| compound | case | theory | remark | result |
|---|---|---|---|---|
| borophosphosilicate glass (Si28B6P4O75, B:P:Si = 3:2:14) | reaction P=O + HF → P(F)-OH of one molecule with one P=O bond, at one 1.45 Å bond picked for a low transition state, with the attacked P bonded to 4 O, and the double bond's O to 1 P, at the transition state | r2SCAN+rVV10 | the glass is a bond-switching model; other bonds change too; the highest of 2 saddles; a higher saddle may lie on the way | Bader charge of the attacked P 3.77 e; Bader charge of the double bond's O -1.40 e; Bader charge of the molecule's F -0.83 e; Bader charge of the transferred H 0.68 e |
| phosphosilicate glass with one P to eight Si (modelled as Si32P4O74) | reaction P=O + NH3 → P(NH2)-OH of one molecule with one P=O bond, at one 1.46 Å bond picked as typical, with the attacked P bonded to O at 1.46, O at 1.55, O at 1.57 and O at 1.58 Å, and the double bond's O to 1 P, in the product | r2SCAN+rVV10 | the glass is a bond-switching model | Bader charge of the attacked P 3.72 e; Bader charge of the double bond's O -1.43 e; Bader charge of the molecule's N -1.56 e; Bader charge of the transferred H 0.65 e |